orthorhombic InSbS3 (space group Pnma, #62) | r2SCAN+rVV10 | magnetization M 0.00 μ_B/atom
orthorhombic ZnCd2Se3 (space group Cmc21, #36) | r2SCAN meta-GGA | magnetization M 0.00 μ_B/atom
cubic CaTiO3 (space group Pm-3m) | r2SCAN meta-GGA | magnetization M 0.00 μ_B/atom
Ba3(BO3)P (space group P63/mmc) | r2SCAN+rVV10 | magnetization M 0.00 μ_B/atom
tetragonal CoFe4Ge (space group P4/mmm, #123) | r2SCAN meta-GGA (remark: the magnetic order is undecided) | magnetization M 2.04 μ_B/atom
SrCoGa4 (space group Pmma) | r2SCAN meta-GGA | magnetization M 0.00 μ_B/atom
rhombohedral neodymia (space group R-3c, #167) | HSE06 hybrid DFT (remark: 4f moments left out) | magnetization M 0.00 μ_B/atom
orthorhombic W2Ta (space group Fmmm, #69) | r2SCAN+rVV10 | magnetization M 0.00 μ_B/atom
Ti4CNS2 (space group P-3m1) | r2SCAN meta-GGA | magnetization M 0.00 μ_B/atom
tetragonal ZnMgTe2 (space group P-4m2, #115) | r2SCAN+rVV10 | magnetization M 0.00 μ_B/atom
orthorhombic Ge4Se9 (space group Pca21, #29) | r2SCAN+D4 | magnetization M 0.00 μ_B/atom
orthorhombic IrTm3 (space group Pnma, #62) | r2SCAN meta-GGA (remark: 4f moments left out) | magnetization M 0.00 μ_B/atom